We ran PBEsol on BaV₂O₆·H₂O (#19) and found that its calculated band gap is 3.11 eV.